Computed values

r2SCAN predicts that La5Ru2 [C2/c] has a stiffness coefficient c$_{11}$ of 56.6 GPa, a stiffness coefficient c$_{12}$ of 30.4 GPa, a stiffness coefficient c$_{13}$ of 25.9 GPa, a stiffness coefficient c$_{22}$ of 59.7 GPa, a stiffness coefficient c$_{23}$ of 32.4 GPa and a stiffness coefficient c$_{33}$ of 68.3 GPa.

r2SCAN gives PbSrK$_2$O$_4$ [P2/m, No. 10] a V/N of 16.9 Å³ per atom.

r2SCAN predicts that ZnZr$_2$Ge [P2$_1$/m, No. 11] has a Zr 4d partial density of states at the Fermi level per eV per Zr atom of 0.99, a Zn 3d partial density of states at the Fermi level per eV per Zn atom of 0.026, a Ge 4s partial density of states at the Fermi level per eV per Ge atom of 0.010 and a Ge 4p partial density of states at the Fermi level per eV per Ge atom of 0.076.

HSE06 gives NpCeO$_2$Te [I4mm, No. 107] a computed E$_g$ of 2.29 eV.

r2SCAN shifted to the HSE06 gap predicts that PtSrF$_6$ [R-3m, No. 166] has a refractive index for 589 nm light polarised normal to the c axis of 1.66 and a RI at 589 nm (along c) of 1.75.

r2SCAN gives InRh$_3$C [Pm-3m, No. 221] a lightness (L*) of 78, a color coordinate a* of 6, a color parameter b* of 0.00 and a CIELAB chroma C* of 6.

r2SCAN gives Ba6IrPdAu2 [R3] a mean atoms-in-molecules (AIM) basin volume for Ba of 37.1 Å³, a mean atoms-in-molecules (AIM) basin volume for Ir of 45.4 Å³, a mean atoms-in-molecules (AIM) basin volume for Pd of 46.2 Å³ and a mean atoms-in-molecules (AIM) basin volume for Au of 48.4 Å³.

r2SCAN gives Rh$_5$Ca$_2$B$_4$ [Fmmm, No. 69] a Ca 3d partial density of states at the Fermi level per eV per Ca atom of 0.17, a Rh 4d partial density of states at the Fermi level per eV per Rh atom of 0.36 and a B 2p partial density of states at the Fermi level per eV per B atom of 0.39.

r2SCAN+rVV10 predicts that Sn$_5$MgBr$_{12}$ [C2/m, No. 12] has a principal EFG component V$_{zz}$ at the Mg site of 0.127 ×10²¹ V/m², an asymmetry parameter η of the Mg EFG tensor of 0.04, a size of the Mg NMR quadrupolar coupling C$_Q$ of 0.612 MHz and a highest NQR transition frequency for Mg of 0.183 MHz.

r2SCAN gives ZrPa$_2$CoS$_5$ [Cmc2$_1$, No. 36] a mean atoms-in-molecules (AIM) basin volume for Co of 11.6 Å³, a mean atoms-in-molecules (AIM) basin volume for Pa of 19.3 Å³, a mean atoms-in-molecules (AIM) basin volume for Zr of 13.1 Å³ and a mean atoms-in-molecules (AIM) basin volume for S of 20.9 Å³.

r2SCAN gives cubic Laves phase Pt$_2$Ho a principal EFG component V$_{zz}$ at the Ho site of 0.00 ×10²¹ V/m².

r2SCAN+rVV10 gives FeBa$_2$S$_3$ [Pnma, No. 62] a minimum Fe–S interatomic distance of 2.33 Å and a minimum Ba–S interatomic distance of 3.08 Å.

r2SCAN+rVV10 gives Y6Sb5Se [C2/m] an Y 4d PDOS per atom integrated over occupied states of 2.0, a Sb 5s PDOS per atom integrated over occupied states of 1.5, a mean energy of the filled antimony 5s states measured from the Fermi level of -9.62 eV, a Sb 5p PDOS per atom integrated over occupied states of 3.9, a mean energy of the filled antimony 5p states measured from the Fermi level of -2.74 eV and a Se 4p PDOS per atom integrated over occupied states of 4.7.

r2SCAN predicts that InCu$_3$Sr$_4$ [Pmm2, No. 25] has an unscreened Drude plasma frequency ħω_p of 3.32 eV, a smallest principal Drude plasma energy ħω_p of 2.32 eV, an energy of the lowest plasmon mode of 9.64 eV, a plasmonic figure of merit −ε′/ε″ at 633 nm of 0.94, a solar absorptivity of the opaque material of 35 % and a visible transmittance T$_{vis}$ at a film thickness of 10 nm of 49 %.

HSE06 predicts that SrGe$_5$Br$_{12}$ [C2/m, No. 12] has a computed E$_g$ (with SOC) of 2.91 eV.

r2SCAN predicts that K2LiZnF6 [Fm-3m] has a principal EFG component V$_{zz}$ at the K site of 0.00 ×10²¹ V/m², a principal EFG component V$_{zz}$ at the Li site of 0.00 ×10²¹ V/m², a principal EFG component V$_{zz}$ at the Zn site of 0.00 ×10²¹ V/m², a principal EFG component V$_{zz}$ at the F site of 13.1 ×10²¹ V/m² and an asymmetry parameter η of the F EFG tensor of 0.00.

r2SCAN shifted to the HSE06 gap predicts that RhAgF$_7$ [Pnma, No. 62] has an a-axis refractive index at 589 nm of 3.38, a RI at 589 nm (along b) of 2.37 and a RI at 589 nm (along c) of 2.81.

r2SCAN gives Zn$_2$Pt$_4$Zr$_3$ [C2/m, No. 12] a volume-normalised absorption cross-section of a small spherical particle in water over 400–700 nm of 16 μm²/μm³ and a volume-normalised absorption cross-section of a small spherical particle in water over 700–1350 nm of 5.1 μm²/μm³.

r2SCAN+rVV10 gives Cs2Tl3InBr6 [C2/m] a computed direct band gap of 2.68 eV and a computed E$_g$ (with SOC) of 2.51 eV.

r2SCAN+rVV10 gives La$_6$GeSb$_2$Te$_3$ [C2/m, No. 12] a mean energy of the filled tellurium 5s states measured from the Fermi level of -11.92 eV, a Te 5p PDOS per atom integrated over occupied states of 4.5 and a mean energy of the filled tellurium 5p states measured from the Fermi level of -3.67 eV.

r2SCAN predicts that VCr$_3$GaSe$_8$ [R3m, No. 160] has a saturation magnetization of 0.42 T and a spin polarization at the Fermi level of 99 %.

r2SCAN gives potassium lutetium double phosphate [P-3, No. 147] a P 3p PDOS per atom integrated over occupied states of 1.1, an occupied P 3p band center relative to the valence band maximum of -4.66 eV, an O 2p PDOS per atom integrated over occupied states of 5.1 and an occupied O 2p band center relative to the valence band maximum of -2.35 eV.

r2SCAN predicts that half-Heusler PtHfGe has a V/N of 19.3 Å³ per atom.

r2SCAN predicts that NbTa$_5$C$_6$ [C2/m, No. 12] has an imaginary part of the interband dielectric function at 3 eV of 6.1 and an imaginary part of the interband dielectric function at 5 eV of 14.

HSE06 gives LiBiB$_2$O$_6$ [R-3, No. 148] a computed direct band gap of 3.52 eV, a computed E$_g$ (with SOC) of 3.22 eV and a computed minimum direct band gap with spin-orbit coupling of 3.55 eV.

r2SCAN predicts that CrTa$_2$B$_2$ [P4/mbm, No. 127] (remark: metallic, and in good metals electrons carry most of the heat) has a carrier thermal conductivity at 300 K according to the Wiedemann–Franz law of 21 W m-1 K-1, a Pugh's ratio B/G of 1.32, a v$_l$ of 6.80 km s⁻¹, a shear wave velocity of 4.17 km s⁻¹, a Debye velocity of 4.61 km s⁻¹, a Debye temp. of 611 K and a minimum lattice thermal conductivity κ$_{min}$ of 1.7 W m-1 K-1.

r2SCAN gives GaAuCuSc [F-43m, No. 216] a plasma frequency ω$_p$ of 5.24 eV, an rms electron group velocity at E$_F$ of 7.20 ×10⁵ m/s and a product of resistivity and mean free path of 13.3 ×10⁻¹⁶ Ω m².

r2SCAN gives CuLuBaS$_3$ [Cmcm, No. 63] a ΔE(VB1–VB2) of 0.04 eV.

r2SCAN+rVV10 gives C$_{14}$H$_8$Br$_2$S$_2$ [C2/c, No. 15] an effective mass of electrons of 1.20 mₑ.

r2SCAN predicts that Ir$_5$Ru$_4$Nb$_4$ [I4/m, No. 87] has a V/N of 15.1 Å³ per atom.

r2SCAN predicts that In$_5$ZnY$_6$ [Cmmm, No. 65] has a volume-normalised absorption cross-section of a small spherical particle in water over 400–700 nm of 14 μm²/μm³ and a volume-normalised absorption cross-section of a small spherical particle in water over 700–1350 nm of 3.3 μm²/μm³.

r2SCAN+rVV10 shifted to the HSE06 gap gives C$_{13}$H$_{17}$NO$_3$ [Cc, No. 9] a direct absorption onset at α = 1 μm⁻¹ of 5.21 eV, a computed absorption onset relative to the band gap of 0.04 eV, a direct absorption onset at α = 10 μm⁻¹ of 5.66 eV, an optical absorption coefficient for vertical transitions at a wavelength of 589 nm of 0.00 per μm and an ideal solar cell efficiency for a 0.5 μm thick absorber with direct absorption only of 0.0 %.